{"compound": "rock-salt TiN", "space_group": "Fm-3m", "expt.": "shear modulus = 176.2 GPa, Young's modulus = 440 GPa, Poisson's ratio = 0.22 (ceramic), C11 = 625 GPa (cubic), C12 = 165 GPa (cubic)", "method": "r2SCAN+rVV10", "modulus of elasticity in shear (isotropic) [GPa]": 206, "orientation-averaged Young's modulus [GPa]": 503, "isotropic Poisson's ratio": 0.223, "elastic modulus C11 [GPa]": 638, "elastic modulus C12 [GPa]": 135, "elastic modulus C13 [GPa]": 135}
{"compound": "AlTi4N3", "space_group": "P63/mmc", "expt.": "shear modulus = 127 GPa (polycrystal, under 1 vol% TiN), Young's modulus = 310 GPa, Poisson's ratio = 0.22", "method": "r2SCAN0", "modulus of elasticity in shear (isotropic) [GPa]": 169, "orientation-averaged Young's modulus [GPa]": 409, "isotropic Poisson's ratio": 0.208, "elastic modulus C11 [GPa]": 463, "elastic modulus C12 [GPa]": 134, "elastic modulus C13 [GPa]": 122}
{"compound": "Mn3O4", "space_group": "I41/amd", "method": "rev-vdW-DF2", "modulus of elasticity in shear (isotropic) [GPa]": 42.2, "orientation-averaged Young's modulus [GPa]": 114, "isotropic Poisson's ratio": 0.353, "elastic modulus C11 [GPa]": 239, "elastic modulus C12 [GPa]": 93.2, "elastic modulus C13 [GPa]": 97.0}
{"compound": "NaBrO3", "space_group": "P213", "expt.": "shear modulus = 16.68 GPa (cubic, single crystal, 298 K, Hill average of single-crystal constants, adiabatic, ultrasonic pulse), Poisson's ratio = 0.263 (cubic, single crystal, 300 K, Hill average of single-crystal constants, adiabatic, ultrasonic pulse), C11 = 55.7 GPa (single crystal, 298 K, ultrasonic), C12 = 17 GPa (single crystal, 298 K, ultrasonic)", "method": "B3LYP", "modulus of elasticity in shear (isotropic) [GPa]": 16.5, "orientation-averaged Young's modulus [GPa]": 41.0, "isotropic Poisson's ratio": 0.244, "elastic modulus C11 [GPa]": 49.3, "elastic modulus C12 [GPa]": 15.4, "elastic modulus C13 [GPa]": 15.4}